According to PBEsol+D3(BJ), InPS4 (I-4) (pressure: 4 GPa) has a me* of 0.35 m₀.

At the PBEsol level, Ta3Nb3V2N8 (tantalum niobium vanadium nitride) (P3m1) (biaxially strained by -0.8% in the (0001) plane) shows a volume per atom of 10.0 Å^3/atom.

At the PBEsol level, Ta3VO10 (tantalum vanadium oxide) (Pm) (pressure: 4 GPa) shows a volume per atom of 11.5 Å^3/atom.

At the PET-OMat-S (machine-learned potential) level, TaWCo6 intermetallic (P-6m2) (-1% strain applied along the [0001] axis) shows a volume per atom of 11.7 Å^3/atom.

Experiment gives Co2Si (C37, Pnma) a density of 7.28 g/cm³. At the LDA level, Co2Si (P63/mmc) shows a mass density of 8.002 g/cm³, a mean nearest-neighbor separation of 2.269 Å, a unit-cell parameter a of 3.820 Å, a c lattice constant of 4.793 Å and a mean distance between the Co site and its first-shell neighbors of 2.455 Å.

At the r2SCAN+D3(BJ) level, MgZn7O8 (magnesium zinc oxide) (Pm) (-1.6% strain applied along the [010] axis) shows a me* of 0.21 m₀.

At the PBE level, Li2PdIn (F-43m) (-2% uniaxial strain along [111]) shows a unit-cell parameter a of 6.386 Å, a mass density of 5.998 g/cm³, a mean nearest-neighbor separation of 2.708 Å, a d_min(Pd–first shell) of 2.701 Å, a largest Pd–ligand distance in the first coordination shell of 2.786 Å and a strain averaged over the two transverse directions of 0.478 %.

At the LDA level, ZnSnO3 (zinc tin oxide) (R3c) (remark: doubtful: it includes the strain energy of another functional's geometry) shows an E − E(R32) of -29.38 meV/atom.

According to MACE-MPA-0 (machine-learned potential), FeIr3Sn4 intermetallic (R3) (remark: not the ground state) has a volume per atom of 17.4 Å^3/atom.

According to PBEsol, a 2D slab of BN has a mean 2D Young's modulus of 276.5 N/m.

At the PBEsol level, TiNbSi2 (titanium niobium silicide) (R-3m) shows a mass density of 5.037 g/cm³, a mean nearest-neighbor separation of 2.522 Å, a unit-cell parameter a of 3.564 Å, a c lattice constant of 17.71 Å and a mean bond length between the Si site and its 6 nearest neighbours of 2.532 Å.

At the LDA level, W2S3Se (P3m1) shows a volume per atom of 17.7 Å^3/atom.

According to MACE-MPA-0+D3(BJ) (machine-learned potential), 2H-CuGaO2 (P63/mmc) (+1.6% biaxial strain in the (0001) plane) has a wavenumber of the lowest-lying optical phonon at the Brillouin zone centre (negative if imaginary) of 42.93 cm-1.

According to PBE, GaAl intermetallic (R-3m) has a shear sound speed (polycrystalline) of 1.553 km/s and a Debye temperature ΘD from the average sound velocity of 202.3 K.

According to PBEsol, a sheet of VSe2 (-1% biaxial strain in its plane) has a wavenumber of the lowest-lying optical phonon at the Brillouin zone centre (negative if imaginary) of 124.5 cm-1.

According to PBE+D3(BJ), InGa3PAs3 (Pm) (remark: doubtful: it includes the strain energy of another functional's geometry) has a ΔEf of -0.27 eV/atom.